Calculated properties

[PBE0-D3(BJ)] gaseous RhCl2: dipole moment μ = 0.00 D, E_HOMO = -8.35 eV, calculated HOMO-LUMO energy gap = 3.57 eV, zero-point vibrational correction = 5.5 kJ mol⁻¹, standard-state entropy at 298 K = 294 J/(mol K), calculated harmonic wavenumber of the strongest IR absorption band = 434 cm-1
[r2SCAN+rVV10] anatase TiO2 with 6 Sn for Ti in 8 formula units, one quasi-random cell, stress-free, space group C2/m, the ideal anatase cell's axes a ≤ b (remark: not checked against measurements): cell length a = 3.919 Å, lattice constant b = 3.935 Å, cell parameter along the c axis = 10.133 Å, cell volume per formula unit = 39.07 Å^3, maximum lattice angle deviation from 90° = 0.2 °
[r²SCAN] an extra Cu atom in amorphous HfAl2O5, charge +2, mean over cells' lowest sites (remark: this method missed its lab check; a learned potential made the glass): distance between Cu and the closest atom = 1.94 Å
[HSE06-D3(BJ)//r2SCAN+rVV10] SnO₂ (rutile, P4₂/mnm, clean (110) surface), reaction Sn(HCOO)4* + 4 H* (on O) → Sn vacancy holding 4 H + Sn(HCOO)4(g) at a top Sn atom (originally bonded to 5 O), in-plane supercell area: 1.29 nm2 (remark: not checked against measurements; a state may be metastable; sensitive to the slab's thickness; the last uptake includes an O atom's return to its site): etch product desorption energy = 3.40 eV
[PBE0-D3(BJ)//ωB97X-D3(BJ)] the gas-phase dissociative electron attachment e⁻ + GeF2(NH2) → GeF2 + NH2⁻ (remark: not checked against measurements): 0 K thermochemical threshold energy = 0.87 eV
[LAK with a full core hole on r2SCAN geometries] indium zinc oxide (amorphous, 1 In per 3 Zn), O atom (of a hydroxyl; neighbours Zn at 2.05 Å (which has 4 O), Zn at 2.09 Å (4 O), Zn at 2.13 Å (5 O); H at 0.968 Å; 0.97 Å from the defect) at interstitial H (charge +1; as a hydroxyl; nearest metals Zn at 2.3 Å, Zn at 2.4 Å, Zn at 2.5 Å, Zn at 2.6 Å and Zn at 2.7 Å) (remark: such values missed their lab check; a learned potential made the glass): E_onset(with defect) − E_onset(without defect) for the same atom's O K-edge absorption = 1.64 eV, defect-induced shift of the same atom's O K-edge absorption centroid = 0.66 eV
[r²SCAN] α-quartz SiO2 (P3221), vacancy of O next to a vacancy of Si, net spin 1 μB at charge +1 and 0 μB at charge 0 (remark: one charge is never the lowest (negative U); from an extrapolated curve; such barriers missed their lab check, and real ones can be far lower): classical hole trapping barrier from configuration-coordinate potential energy curves, defect charge 0 before capture = 0.16 eV, activation barrier for capture of a hole at charge 0, Marcus model = 0.21 eV
[rev-vdW-DF2//r2SCAN+rVV10] amorphous Al₂O₃ with 7.2×10¹⁴ OH/cm², reaction O-H* + WCl5 → O-WCl4* + HCl, 1.11 nm² periodic slab model (remark: r2SCAN+rVV10 missed its lab check on barriers; a lower path may exist; one patch of a glass that a learned potential made; the slab has a lower form): transition-state energy referenced to the reactants at infinite separation = -1.21 eV
[r²SCAN] amorphous oxide with a metal composition of In:Ga:Zn = 2:1:1, O atom (bonded to 2 In and 2 Zn; 3.69 Å from the defect) at an O vacancy holding two H (charge +2; as one H on metal and a hydroxyl; the missing O was bonded to 3 In; nearest metals In at 1.9 Å, In at 2.1 Å, In at 2.3 Å, In at 3.1 Å and Ga at 3.3 Å) (remark: such values missed their lab check; a learned potential made the glass; the sign means little, as η is near 1): C_Q(¹⁷O) = 1.37 MHz, quadrupolar asymmetry parameter η_Q = 0.93
[ωB97M-V//ωB97X-D3(BJ)] gas-phase ligand-exchange reaction Pt(CH₃)₂(CO)₂ + SiH₂Cl₂ → Pt(CH₃)Cl(CO)₂ + SiH₂ClCH₃ (remark: not checked against measurements; part of the path wasn't followed, so the barrier may be higher): activation enthalpy ΔH‡ at 298 K for the singlet pathway from isolated reactants = 160.7 kJ mol⁻¹
[B2GP-PLYP-D3(BJ)//ωB97X-D3(BJ)] reaction Al(OSiH₃)(g) + e⁻ → Al⁺(g) + SiH₃O(g) + 2e⁻ (remark: not checked against measurements): 0 K thermochemical threshold energy = 11.87 eV
[r2SCAN ΔSCF] amorphous In-Ga-Zn oxide (In:Ga:Zn = 10:1:1), random atom, defect-free (remark: not checked against measurements; a learned potential made the glass): ΔE_B(Ga 2p) relative to the Ga average in the defect-free film (mean of 8 sites) = 0.10 eV, Ga 2p core-level binding energy shift relative to the Ga average in the defect-free film (minimum over 8 sites) = -0.08 eV, highest Ga 2p core-level shift among 8 sites, relative to the mean Ga 2p binding energy of the defect-free film = 0.45 eV, 1σ scatter in ΔE_B(Ga 2p) over 8 sites = 0.19 eV, average Ga 2p chemical shift for gallium bonded to 4 O (4 sites, relative to the mean gallium binding energy in the defect-free film) = 0.19 eV, average Ga 2p chemical shift for gallium bonded to 5 O (4 sites, relative to the mean gallium binding energy in the defect-free film) = 0.01 eV
[RPBE//rev-vdW-DF2] elementary step BCl₂* + * → BCl* + Cl* on Ir(111) (remark: not checked against measurements): energy change of the surface reaction, each species adsorbed on its own = -0.69 eV
[ωB97M-V//PBE0-D3(BJ)] gas-phase reaction Ga(CF3)Cl2 → GaCl2 + CF3 (remark: not checked against measurements): enthalpy of bond dissociation at 298 K = 280.3 kJ mol⁻¹, free energy change ΔG for the reaction at 298 K, 1 bar = 232 kJ mol⁻¹, free energy change ΔG for the reaction at 500 K, 1 bar = 198 kJ mol⁻¹, free energy change ΔG for the reaction at 700 K, 1 bar = 165 kJ mol⁻¹
[r2SCAN+rVV10] P4mm KNbO₃(001) ferroelectric capacitor with IrO₂-terminated SrIrO₃(001) top and bottom electrodes in short circuit, thickness 17 cation planes, terminated by KO, SrIrO₃ in the cubic perovskite structure strained to match the ferroelectric, abrupt junctions, single-domain state (remark: not checked against measurements): lower principal epitaxial strain of the electrode on the film (tensile positive) = 0.2 %, algebraically larger principal strain of the electrode made commensurate with the film (compression negative) = 0.2 %
[PBEsol ΔSCF on r2SCAN+rVV10 geometries] clean Ru(0001) surface, S atom (bonded to 2 C, and to Ru of the surface) of intact adsorbed thiophene, coverage 0.99 × 10¹⁴ cm⁻² (remark: its lab check passed, but had no case like this; at best metastable, as a reacted form is lower): S 2p3/2 core-electron binding energy (CEBE) from E_F on a scale anchored to one measured line = 163.44 eV